Simulation summary

compound, system, functional, remark, d_O-Si [angstrom], surface–adsorbate O–Si bond length [angstrom], H···A contact length of the accepted hydrogen bond (D = O) [angstrom]
a-SiO2 functionalized with OH at 4.1 groups/nm², "surface O atom (bonded to Si, and to Si of the adsorbate; accepting an H bond from O; 0.4 Å below the adsorbate-free surface's top heavy atom) beside the adsorbed product of the step O-H* + SiPh(OMe)3 → O-SiPh(OMe)2* + MeOH, coverage 0.69 per nm²", r²SCAN+rVV10, "one small patch, and a learned potential made the glass; the surface is metastable, as it has a lower form; the product may have lower forms", 1.63, 1.65, 2.00